Computed values

trigonal Cd2BeSSe2 (P3m1)
functional: PET-OMat-S (machine-learned potential)
volume per atom: 24.3 A^3/atom

Ge2As2S5 (P-3m1)
functional: LDA
volume per atom: 18.9 A^3/atom

monoclinic GaSb2BP4 (Pm)
functional: GGA-PBEsol
B_0: 41 GPa

ClF (P21/c)
functional: rVV10
remark: without LO-TO splitting
highest phonon wavenumber at q = 0 (without LO–TO splitting): 610 cm^-1

tetragonal BCl (P42/nmc)
functional: PET-OMat-S+D3(BJ) (machine-learned potential)
lowest Γ-point phonon frequency excluding acoustic modes (imaginary reported as negative): 25.87 cm^-1

orthorhombic magnesium aluminum gallium oxide (MgAlGaO4) (Cmc21)
functional: r²SCAN
volume per atom: 8.9 A^3/atom

triclinic La4Se5S (P-1)
functional: r²SCAN
conduction-band effective mass: 0.70 m₀

trigonal magnesium lead selenide (MgPbSe2) (P-3m1)
functional: r²SCAN
conduction-band effective mass: 0.28 m₀